First-principles data

r2SCAN gives Zn2Pt2IrNiTa2 in C222, orthorhombic ((001) plane strained biaxially by -1.6%) a longest center-to-vertex distance in the Pt coordination polyhedron of 2.860 Å and a strain along the (001) plane normal of 1.614 %.
r2SCAN predicts that ordered PtSi0.75Ge0.25 in Pm, monoclinic (-1% uniaxial strain parallel to [001]) has a longest center-to-vertex distance in the Pt coordination polyhedron of 3.010 Å and a mean transverse normal strain of 0.342 %.
r2SCAN predicts that Pt4AgTiCu4 in Pmmm has a longest center-to-vertex distance in the Pt coordination polyhedron of 2.849 Å.